Simulation summary

PBE+U run on Ca3CrMnO6 in R-3c finished: mean atomic volume = 12.2 Å3/atom